First-principles data

PBEsol ΔSCF on r²SCAN+rVV10 geometries gives a Ti atom (bonded to 4 O, and to 2 Ni of the surface) of intact adsorbed Ti(OMe)4 on clean (010)-oriented NiSi surface (Pnma convention, b shorter than a and c) (0.89 nm⁻² coverage) (remark: not checked against measurements; the thin slab distorts; the surface is metastable, as it has a lower form; partly dissociated, with a bond stretched by over 18%; less sure for a transition metal in a compound) a core-level Ti 2p3/2 binding-energy shift (relative to Ti bonded to 4 O in gaseous Ti(OMe)4, after adding the adsorbate-free surface's work function) of -2.18 eV.
HSE06 (relaxed in HSE06) predicts that the V_O+H complex in a-InWO with In:W = 14:1 (avg. over sites) (remark: a learned potential made the glass; not checked against measurements; only 6 of 12 sites gave a value; in r2SCAN it would probably ionise first at most sites) has a lowest single-hop barrier (charge +1, from H on metal to a hydroxyl) of 1.36 eV.
rev-vdW-DF2 predicts that CH₃NC(CH₃)NC* + O* → CH₂NC(CH₃)NC* + OH* on Co(0001) (remark: this method missed its lab check) has an activation barrier from the separately adsorbed reactants of 1.32 eV.
rev-vdW-DF2 predicts that adsorbed CN on Al/Ru-terminated RuAl(110) has a shortest bond from adsorbate C to surface Ru of 1.92 Å, a shortest bond from adsorbate C to surface Al of 2.22 Å, a shortest bond from adsorbate N to surface Ru of 2.08 Å, a shortest bond from adsorbate N to surface Al of 2.29 Å and a C-N bond length within the adsorbate of 1.24 Å.